formula  symmetry  case  theory  remark  result
fluorinated β-Ga2O3(010) with 11.6 F/nm²  -  ligand transfer F* + AlCl(CH3)2 → Cl* + AlF(CH3)2, which hands Cl to a top Ga atom (originally bonded to 3 F and 2 O; already with 1 Cl in place of as many F), in-plane supercell area: 1.37 nm2  r²SCAN+rVV10  not checked against measurements; other bonds change too; the surface is metastable, as it has a lower form  energy of reaction from the isolated reactants to the adsorbed products, without desorption -2.00 eV
TiO2:Nd,Ta (rutile, 1 Nd_Ti + 1 Ta_Ti in 8 f.u.)  -  lowest-energy ordering found, stress-free lattice, symmetry P1, ideal rutile axes chosen so that a ≤ b, single domain, mechanically clamped response at 0 K  r²SCAN+rVV10 with PBEsol's Born charges and ε∞  this method missed its lab check; functionals give different forms of the rutile cell; functionals disagree over twofold along one direction; the cell is polar, so this may be a frozen ferroelectric's response; undoped rutile TiO2 comes out much too soft  mean static dielectric constant ε0 70.8; static dielectric constant ε0 in the a direction 55.6; static dielectric constant along b 72.1; static permittivity εc 84.8
zinc-blende InAs  F-43m, #216  substitutional tantalum impurity at the indium site (Ta_In), charge state +2, free-carrier scattering neglected  r²SCAN + T-matrix and Boltzmann transport  this method missed its lab check on dopants that give free carriers; the defect's scattering is probably a little low; the change in the bonds probably reaches beyond the atoms calculated; the host's gap nearly or wholly closes in this functional  defect density threshold for 10% suppression of κph at T = 300 K 1e+19 per cm³; defect density threshold for 50% suppression of κph at T = 300 K 1.4e+20 per cm³
clean RuAl(110)  -  surface Ru atom (bonded to 6 Al and 4 Ru, and to O and C of the adsorbate; 0.1 Å above the adsorbate-free surface's top heavy atom; one of 2 alike) beside reacted Mo(CO)6 (split into C5MoO5 (on Al and Ru) and CO (on Al and Ru)), adsorption density 1.00 nm⁻²  RPBE ΔSCF on r²SCAN+rVV10 geometries  its lab check passed, but had no case like this; other products may be lower  Ru 3d5/2 core-level shift with respect to the substrate line 0.21 eV
α-cristobalite SiO2(101) surface with 2.4 trimethylsiloxy groups/nm² and 2.4 OH/nm²  -  etch step (*O)Si(CH3)3 + FNO(g) → (*O)SiF(CH3)2 + CH3(NO)(g) (FNO replacing CH3), in-plane supercell area: 1.63 nm2  ωB97M-V//r²SCAN+rVV10  not checked against measurements  binding energy of the reactant on the surface before reaction (negative if bound) -0.12 eV; energy of the separated products relative to the separated reactants -2.11 eV; energy of reaction at the most favorable site found, from isolated reactants to desorbed products -2.31 eV
OH⁻-mediated Si–Ge bond scission in the SiGe model cluster Si(GeH3)3-GeH3 in water  -  explicit solvation by 3 further H2O, 1 mol dm⁻³ etchant, by an associative mechanism  ωB97M-V/SMD//B3LYP-D4  this method missed its lab check  Gibbs free energy of association of the separated reactants into the reactant complex at 25 °C 28.9 kJ mol⁻¹; ΔG of TS1 for Si-O bond formation at 25 °C with respect to the separate reactants 55.5 kJ mol⁻¹; G(first intermediate, adduct) − G(separated reactants) at 25 °C 33.2 kJ mol⁻¹; Gibbs free energy of the second intermediate (bond cleaved, new group on the central atom) relative to the separated reactants at 25 °C 31.0 kJ mol⁻¹; ΔG‡ for H transfer via TS3 measured from the separated reactants at 25 °C 40.2 kJ mol⁻¹; free energy of the product complex with respect to the isolated reactants at 25 °C -46.1 kJ mol⁻¹
thermal ALD of NiSi2 on Si-terminated NiSi2(111) from NiCp2, then SiH2I2  -  doses: 10 Pa for 2 s then 100 Pa for 10 s, with 5 s purges  a mean-field microkinetic model on optB88-vdW//rev-vdW-DF2 (worse than guessing on published processes)  this model missed its lab check; growth from the precursor alone may be false; the model has no sink for the precursor's carbon, so any that stays limits growth; some by-products' volatility is assumed; no growth of NiSi2, with solid C favoured; that may be false, as this functional puts deposition too far uphill; not yet steady  net growth per cycle of nickel at a deposition temperature of 200 °C 0.012 atoms/nm²; net growth per cycle of silicon at a deposition temperature of 200 °C 0.0098 atoms/nm²
the gas-phase ion-pair formation e⁻ + RuBr2(CO)3 → RuBr2(CO)2⁻ + CO⁺ + e⁻  -  -  B2GP-PLYP-D3(BJ)//ωB97X-D3(BJ)  not checked against measurements  thermochemical reaction threshold ΔE(0 K) 12.19 eV